Simulation summary

| Crystal | Symmetry | Case | Method | Result |
|---|---|---|---|---|
| Mg$_3$NiO$_4$ | #221 | double counting: following, kelvin: 600 | PBEsol+DMFT at 600 K | magnetic ions' share of the states at the poorer edge of the gap by DMFT, taken as 0 if there is no gap or a wide band sets it 45 % |
| KHfTi2O6 | P21 | - | r²SCAN+U | volume 11.4 Å³/atom |
| CuMgScS3 | R3m | - | r²SCAN+rVV10 | theoretical band gap 0.00 eV |
| CdGa2SiSb4 | I-42m | - | r²SCAN+rVV10 | volume 29.2 Å³/atom |
| KCoMnF$_6$ | #119 | - | r²SCAN+U | largest atomic moment 3.36 μB; magnetisation 0.00 T; lead of parallel spins over the best other order -17.5 meV per magnetic atom |
| cubic perovskite ScRh$_3$B | - | - | r2SCAN meta-GGA | bulk modulus 214 GPa |
| (As4S4)(SBr2) | P1 | - | r²SCAN+D4 | volume 28.7 Å³/atom |
| lithium tetrafluoroaurate | #15 | - | HSE06 hybrid DFT | theoretical band gap 4.34 eV |
| SrCuSi$_2$O$_6$ | #87 | - | r2SCAN meta-GGA | volume 13.3 Å³/atom |
| KCuZnP$_4$ | #43 | - | DFT (PBE) | formation energy -0.28 eV/atom |
| Cs$_3$Au$_3$Sb$_2$ | #166 | - | r²SCAN+rVV10 | density 7.13 g/cm³; cohesive energy 2.97 eV/atom |
| Ni$_2$WSi | #156 | - | r2SCAN meta-GGA | volume 11.8 Å³/atom |